Computed values

amorphous Si3N4 slab with 4.3 F/nm² and 4.3 NH/nm² on its surface, surface N atom (bonded to 2 H and 2 Si; donating an H bond to Br; 0.8 Å below the adsorbate-free surface's top heavy atom) beside reacted HBr (split into Br (with no bond to the surface) and H (on N)), adsorption density 0.86 nm⁻²
functional: r2SCAN ΔSCF on r2SCAN+rVV10 geometries
remark: its lab check passed, but had no case like this; one small patch, and a learned potential made the glass; the surface is metastable, as it has a lower form; other products may be lower
core-level N 1s binding energy (from the vacuum level of the adsorbate-free surface, calibrated to one measured line): 404.57 eV
core-level N 1s binding-energy shift (relative to the substrate's own line): 1.76 eV
initial-state part of the N 1s shift (relative to the substrate's own line): 1.36 eV
final-state (screening) part of the N 1s shift (relative to the substrate's own line): 0.40 eV